The reaction SiPh(OMe)3 → SiPh(OMe)2* + OMe* (SiPh(OMe)3 = trimethoxy(phenyl)silane) on bare Cu(111) (1.48 nm² cell) was studied in optB88-vdW//r2SCAN+rVV10 (remark: r2SCAN+rVV10 missed its lab check on barriers), where its activation barrier relative to the adsorbed state equals 1.07 eV and its E<sub>TS</sub> relative to the separated reactants equals 0.18 eV.
An N atom (in C8H23HfN4; bonded to H, N and Hf; accepting an H bond from O) of the adsorbed product of the step O-Hf(NEtMe)3* + Me2NNH2 → O-Hf(NEtMe)2(NHNMe2)* + HNEtMe (earlier: Hf(NEtMe)4 binds at O-H and loses NEtMe as HNEtMe) on α-cristobalite SiO2(101) with 4.9 single silanols per nm² (coverage 0.61 per nm²) was studied in HSE06 ΔSCF on r2SCAN+rVV10 geometries (remark: its lab check passed, but had no case like this; the product may have lower forms), where its N 1s binding energy (referenced to the vacuum level of the adsorbate-free surface, calibrated to one measured line) equals 403.75 eV.
an additional H atom in a-TiSi (in one cell, at the most stable site, with nearby atoms Ti 1.86, Ti 1.86, Ti 1.90, Ti 1.91 Å away) was studied in r2SCAN (remark: a learned potential made the glass), where its ω<sub>min</sub> of the three H vibrational modes in the frozen-host approximation equals 1161 cm-1, its frequency of the second-lowest of the three hydrogen vibrational modes with the host held fixed equals 1240 cm-1 and its highest of the three H vibrational frequencies with host atoms fixed equals 1400 cm-1.
the formation of Sn(SiH<sub>2</sub>Cl)Cl<sub>3</sub> from SnCl<sub>4</sub> and SiH<sub>2</sub> via gas-phase insertion was studied in ωB97X-D3(BJ), where its R_Sn–Cl (reacting bond in reactant 1) equals 2.28 Å, its Mayer bond order (MBO) of the reactive Sn–Cl bond in the first reactant equals 1.04 and its atomic charge of Sn in the first reactant from Hirshfeld population analysis equals 0.56 e.
a wurtzite Al<sub>0.67</sub>Sc<sub>0.33</sub>N(0001) capacitor with short-circuited Pt(111) electrodes (8 cation planes thick, ordered alloy with zigzag chains of the rarer cation, fcc Pt strained to fit the film, abrupt single-domain model, with Al in place of all the outermost cations at its top interface, polarized toward the top interface) was studied in PBEsol on r2SCAN+rVV10 geometries (remark: not checked against measurements), where its electric field across the film thickness (negative when opposing the polarisation) equals 0.9 MV/cm.
Within ωB97M-V/SMD//B3LYP-D4 with 12 explicit outer waters, the reaction [TaO(OH)<sub>3</sub>(H<sub>2</sub>O)<sub>2</sub>] + NCS⁻ + H⁺ ⇌ [Ta(NCS)(OH)<sub>4</sub>(H<sub>2</sub>O)] + H<sub>2</sub>O in aqueous solution (ligand, in any protonation state: thiocyanate) (remark: not checked against measurements, and ωB97M-V/SMD's mean absolute error on binding constants is 1.8 log units) is found to have a logarithmic equilibrium constant log K at 25 °C of 6.1 and a standard-state reaction Gibbs free energy (25 °C) of -34.8 kJ/mol.
Within HSE06 on r2SCAN geometries, an O atom (bonded to 2 Ga and 2 Zn at 1.91 to 2.06 Å) in amorphous gallium-zinc oxide (5:1 Ga:Zn) (defect-free, quenched sample 2) (remark: such values missed their lab check; a learned potential made the glass) is found to have a NQCC C_Q for ¹⁷O of 3.20 MHz.
barium-doped ZrO<sub>2</sub>, antipolar orthorhombic phase (Pbca), 9.38% of cation sites doped, 4.69% of oxygen sites vacant as compensation (stress-free, one quasi-random Zr29Ba3O61 cell) was studied in LDA (remark: not checked against measurements; the polar phase is strongly distorted), where its energy above the polar orthorhombic phase (Pca2_1) equals -3.0 meV per formula unit.
Within HSE06, wurtzite Al<sub>0.75</sub>Sc<sub>0.25</sub>N in which Ca replaces 2.08% of the cations and O replaces 2.08% of the anions (stress-free, one quasi-random Al35Sc12CaN47O cell) (remark: the same calculation in r2SCAN+rVV10 missed its lab check) is found to have an in-plane optical dielectric constant (perpendicular to c) of 4.60 and an electronic contribution-only relative permittivity ε<sub>∞</sub>,33, 3 ∥ c of 4.77.
Within rev-vdW-DF2, SiCl<sub>3</sub>I adsorbed on CsCl-type RuSi(110) with Ru/Si termination is found to have a change in zero-point energy upon adsorption of 0.01 eV, a q<sub>Bader</sub>(ads) of 0.05 e, a Δφ on adsorption at 0.97 nm² per adsorbate of -0.67 eV and a highest unscaled harmonic adsorbate frequency ω<sub>max</sub> of 581 cm-1.
the gas-phase dissociative electron attachment e⁻ + SnMe(NH2)2 → SnMe(NH2)⁻ + NH2 was studied in PBE0-D3(BJ)//ωB97X-D3(BJ) (remark: not checked against measurements), where its reaction threshold energy from thermochemistry at 0 K equals 1.24 eV.
Bis(ethylcyclopentadienyl)ruthenium adsorbed on a full inhibitor layer of pyrrole (bound by pyrrole → C4H4N* + ½ H2; 3.9 per nm²) on bare TiN(100) (1.78 nm² cell) was studied in r2SCAN+rVV10 (remark: the inhibitors move aside, over an unknown barrier), where its d<sub>min</sub>(Ru_molecule–H_inhibitor) equals 3.02 Å, its height of the precursor's Ru relative to the undisturbed layer's topmost non-H atom equals 1.7 Å and its Bader net charge of the adsorbate equals 0.04 e.
A C atom (bonded to O and 2 C, and to O of the surface) of intact adsorbed hexafluoroacetylacetone (enol) on hydroxylated monoclinic ZrO<sub>2</sub>(-111) surface (4.5 bridging OH/nm²) (coverage 0.75 per nm²) was studied in r2SCAN ΔSCF on r2SCAN+rVV10 geometries (remark: not checked against measurements; at best metastable, as a reacted form is lower; a bond of the surface opens), where its chemical shift in C 1s binding energy against C bonded to O and 2 C in gaseous 1,1,1,5,5,5-hexafluoro-2,4-pentanedione (bonds of 1.31, 1.36 and 1.52 Å to heavy atoms) equals -0.86 eV, its initial-state part of the C 1s shift (relative to C bonded to O and 2 C in gaseous Hhfac, 1.31, 1.36 and 1.52 Å from its heavy neighbours) equals 0.15 eV and its final-state (screening) part of the C 1s shift (relative to C bonded to O and 2 C in gaseous Hhfac, 1.31, 1.36 and 1.52 Å from its heavy neighbours) equals -1.01 eV.
Within DD-PBE0 on HSE06 geometries, a titanium–vacancy defect pair (Ti<sub>Si</sub>–v<sub>C</sub>) in 4H-SiC (4H polytype, charge +1, spin 1/2, on the hexagonal site of C and the quasi-cubic site of Si, about Cs symmetry, nucleus: C with 4 Si at 1.86 to 1.89 Å, 3.64 Å from the atom with the most spin, mean of 2 alike) is found to have an isotropic ¹³C hyperfine coupling constant of 10.2 MHz, a dipolar ¹³C hyperfine coupling constant T (A∥ = a<sub>iso</sub> + 2T) of 2.61 MHz and an integrated spin magnetization in the atom's Voronoi volume of 0.027 electrons.
Within transition-state theory on ωB97M-V//PBE0-D3(BJ), the gas-phase reaction Zr(iPr)(OMe)3 → ZrH(OMe)3 + propene (remark: not checked against measurements) is found to have a log10 of the first-order rate coefficient at the high-pressure limit, in s⁻¹, at 200 °C of -2.5, a log10 of the first-order rate coefficient at the high-pressure limit, in s⁻¹, at 300 °C of 0.2 and a log10 of the first-order rate coefficient at the high-pressure limit, in s⁻¹, at 400 °C of 2.1.
Within r2SCAN with HSE06 band edges, Cu on Sc's site in cubic Sc2O3 (Ia-3) (on the 8a site with 6 O neighbours at a mean 2.12 Å) (remark: this method missed its lab check) is found to have a lowest thermodynamically stable charge state of -2 e.
Within detailed balance with unit sticking on optB88-vdW//rev-vdW-DF2, AlHCl<sub>2</sub> on Ru(0001) (remark: the same calculation in rev-vdW-DF2 missed its lab check on binding energies) is found to have a log10 of the desorption rate constant in s⁻¹ at 200 °C of -12.9, a log10 of the desorption rate constant in s⁻¹ at 300 °C of -7.8 and a log10 of the desorption rate constant in s⁻¹ at 400 °C of -4.2.
Within rev-vdW-DF2 with HSE06 band edges, substitutional cadmium on the gallium site in monoclinic Ga<sub>2</sub>O<sub>3</sub> (on the 4i site with 6 O neighbours at a mean 2.00 Å, with the pure elements as reservoirs) (remark: not checked against measurements) is found to have a defect formation energy at mid-gap of 3.75 eV and a most stable charge state with the Fermi level at midgap of -1 e.
Within harmonic transition-state theory on RPBE//rev-vdW-DF2, the fragmentation of surface-bound Mo(HI)(NH)I<sub>2</sub> into surface-bound Mo(NH)I<sub>2</sub> and HI on the (001) face of beta-Mo<sub>2</sub>N terminated by molybdenum and nitrogen (remark: the program warned about an electronic state; the path may not begin at the reactant's pose; only an estimate, as no saddle converged) is found to have a log10 of the reverse rate coefficient in s⁻¹ per surface site at 300 °C, for unit coverages of the reacting species of 7.5.
Within ωB97M-V//ωB97X-D3(BJ), gaseous SnMeEt (name: ethyl(methyl)tin) is found to have a tin 5p content of the orbital vacated by vertical electron removal of 44 %, a carbon 2p content of the orbital vacated by vertical electron removal of 26 %, a tin 5s content of the orbital vacated by vertical electron removal of 20 %, a hydrogen 1s content of the orbital vacated by vertical electron removal of 7 % and an RMS radius of the vertically ionized orbital of 2.0 Å.
Within PBEsol ΔSCF on r2SCAN+rVV10 geometries, an I atom (in I3Ti; bonded to Ti; one of 2 alike) of reacted TiI4 (split into I3Ti (on Ni) and I (on Al and Ni)) on bare NiAl (110) substrate (coverage 1.08 per nm²) (remark: its lab check passed, but had no case like this; other products may be lower) is found to have an I 3d5/2 core-level binding energy relative to E<sub>F</sub> (calibrated against one experimental peak) of 619.62 eV.
Within r2SCAN+rVV10, an M-phase (P21/c) HfO<sub>2</sub> (110) film with 8 layers of metal ions and vacuum on both sides (with 3 × (O replaced by 2 F) on each face per 38 Å² cell) (remark: not checked against measurements; the k-mesh can miss a band edge) is found to have a mean electron affinity χ of the two faces, referenced to the bulk conduction band minimum of 5.37 eV.
the aqueous conversion of [Bi(NH2OH)(H2O)7]³⁺ (dodecahedral, singlet, ligand bound by 1 O on N, protonated at amine N) to [Bi(NH2OH)(H2O)6]³⁺ (pentagonal bipyramidal, singlet, ligand bound by 1 O on N, protonated at amine N) (balanced by liquid water; ligand, in any protonation state: hydroxylamine) was studied in PBE0-D3(BJ)/SMD//B3LYP-D4 with no outer waters (remark: not checked against measurements), where its standard Gibbs free energy change at 25 °C equals 6.6 kJ/mol.
Within r2SCAN-D4/SMD//B3LYP-D4 with no outer waters, the aqueous conversion of [ZrCl(OH)2(H2O)3]⁺ (distorted octahedral, singlet) to [ZrCl(OH)2(H2O)5]⁺ (dodecahedral, singlet) (balanced by liquid water) (remark: not checked against measurements) is found to have a standard Gibbs free energy change at 25 °C of 25.4 kJ/mol.
A surface Mo atom (bonded to 2 O and 10 Mo, and to O of the adsorbate; 1.1 Å below the adsorbate-free surface's top heavy atom) beside reacted CF3COOH (split into C2F3O2 (on Mo) and H (on Mo)) on Mo(110), with half a layer of O in threefold hollows (2×1) (coverage 0.89 per nm²) was studied in r2SCAN+rVV10 (remark: other products may be lower), where its shortest Mo–O bond length equals 2.03 Å, its d<sub>max</sub>(Mo–O) equals 2.06 Å, its lower end of the Mo–Mo bond-length range equals 2.66 Å, its maximum Mo–Mo bond length equals 3.15 Å and its Mo–O(ads) bond length equals 2.33 Å.
the fcc Rh(111) / one sheet of 2H-MoS2 / fcc Rh(111) junction (listed from the bottom up, matched at 4:3:4 surface cells, strained by up to 1.3%, each crystal's close-packed rows turned from the last one's by 30° then 30°, the two leads twinned, taking the sheet's zigzag rows) was studied in r2SCAN+rVV10 (remark: an idealized interface), where its interlayer spacing (between the 2H-MoS2 and the upper Rh) equals 2.21 Å, its shortest S-Rh distance (between the 2H-MoS2 and the upper Rh) equals 2.32 Å and its shortest Mo-Rh distance (between the 2H-MoS2 and the upper Rh) equals 3.79 Å.
the nonpolar Pbcn phase of HfO<sub>2</sub> with 6.25% of the cations replaced by La, 6.25% by Sc and 3.12% of the O atoms removed for charge neutrality (stress-free, one quasi-random Hf28La2Sc2O62 cell) was studied in r2SCAN (remark: not checked against measurements), where its energy above the polar orthorhombic phase (Pca2_1) equals 33.7 meV per formula unit.
Within PBE0-D3(BJ)/SMD//B3LYP-D4, Si–Si bond oxidation in SiH<sub>2</sub>F-SiH<sub>3</sub> (Si cluster model) by aqueous HO<sub>2</sub>⁻ (3 further explicit waters, etchant at 1 mol/L, an alternative to the lowest path found, multistep oxidation) (remark: this method missed its lab check; rough, as a constrained structure stands in for a saddle) is found to have a largest free energy barrier at 25 °C measured from the reactants or any preceding minimum of 23.4 kJ/mol.
the first transition state in the aqueous cleavage of the Ge-O bond of Ge(OH)3-OH by HF with H3O⁺ (3 further explicit waters, etchant at 1 mol/L, its parts already together, associative path; at this point: Ge-F forms and H transfer) was studied in B3LYP-D4/C-PCM, where its germanium–oxygen separation along the bond to the leaving group equals 1.793 Å, its imaginary frequency magnitude equals 173 cm-1, its incipient Ge–F bond length equals 2.340 Å and its angle of the bond being formed to the leaving-group bond equals 81 °.
the gas-phase negative-ion formation process SnBr + e⁻ → Br⁻ + Sn was studied in r2SCAN-D4//ωB97X-D3(BJ) (remark: not checked against measurements; an atom's spin-orbit lowering may be too small), where its reaction threshold energy from thermochemistry at 0 K equals 0.15 eV.
an isolated pair of neutral Mg and K atoms (lowest electronic state found, head-on collision, by centre-of-mass energy) was studied in scalar-relativistic PBE0 (remark: not checked against measurements), where its r<sub>min</sub>(E = 1 eV) equals 2.593 Å, its r<sub>min</sub>(E = 3 eV) equals 2.107 Å, its r<sub>min</sub>(E = 10 eV) equals 1.592 Å, its r<sub>min</sub>(E = 30 eV) equals 1.252 Å, its r<sub>min</sub>(E = 100 eV) equals 0.903 Å and its r<sub>min</sub>(E = 300 eV) equals 0.626 Å.
Within HSE06 (partly with r2SCAN force constants) + T-matrix and Boltzmann transport, substitutional phosphorus on the boron site in cubic BAs (No. 216) (charge +1, 1 unpaired electron, no free-carrier scattering, 1e20 defects/cm³, 300 K, relaxation-time approximation) (remark: the same calculation in r2SCAN missed its lab check on dopants that give free carriers; leaves out scattering by the defect's spin or reorientation; rough, as its electronic state depends on the k-points) is found to have a cut-off frequency below which phonon modes account for 50% of the lattice heat conduction of 4.9 THz and a phonon mean free path at 50% cumulative thermal conductivity of 150 nm.